First-principles data

When TlScSiS4 (space group P21) is calculated with r2SCAN meta-GGA, the ρ_calc is 4.11 g/cm³, the E_compound − E_competing phases is 27 meV atom⁻¹ and the crystal binding energy relative to isolated atoms is 4.46 eV per atom. We ran r2SCAN meta-GGA on Ti5C4N (space group Cmcm, orthorhombic) and found that its ρ_calc is 5.01 g/cm³, its E_compound − E_competing phases is -1 meV atom⁻¹, its crystal binding energy relative to isolated atoms is 7.07 eV per atom and its DOS(E_F) is 0.19 per eV per atom. When Cs2NiAs2 (space group Cmcm, orthorhombic) is calculated with r2SCAN meta-GGA, the ρ_calc is 4.86 g/cm³, the E_compound − E_competing phases is -34 meV atom⁻¹ and the crystal binding energy relative to isolated atoms is 2.90 eV per atom. When a (20-23) slab of ScCuSb (space group P63mc, hexagonal) is calculated with DFT (PBEsol), the surface energy is 1.28 J m⁻². We ran r2SCAN+rVV10 on the (010) surface of Pb2InTe2Br (space group Cmcm) and found that its surface energy is 0.23 J m⁻². When a (011) slab of PbCdBr4 (space group P2/c, monoclinic) is calculated with r2SCAN+rVV10, the surface energy is 0.26 J m⁻². We ran r2SCAN meta-GGA on Ba32Y15AgO48F16 (space group Cm) and found that its ρ_calc is 5.51 g/cm³. When ordered Cs0.5K1.5SiAs2 (space group Cm, monoclinic) is calculated with HSE06 hybrid DFT, the computed direct gap E_g^dir is 2.14 eV and the computed E_g (with SOC) is 1.66 eV.